ZnGa$_{2}$O$_{4}$ spinel, neutral Ga-on-Zn antisite defect (GaZn), cell size N$_{atoms}$ = 28 by WC (remark: doubtful) => total magnetization of the cell 0.146 Bohr magnetons, maximum local spin moment 0.032 Bohr magnetons